Crystal; Symmetry; Case; Method; Result
AgAu7CuSn2; Cm; -2.25% uniaxial strain along [100]; PET-OMat-S (machine-learned potential); "ΔE vs. the undeformed cell 1.016 meV/atom; uniaxial stress σ (positive in tension) -0.727 GPa"
tetragonal calcium lutetium ruthenium oxide (Ca2LuRuO6); P4/mmm; -; DFT (r2SCAN); "N(E) within ~0.2 eV of EF 0.176 states/eV per atom; largest atomic spin magnetic moment 1.967 μB"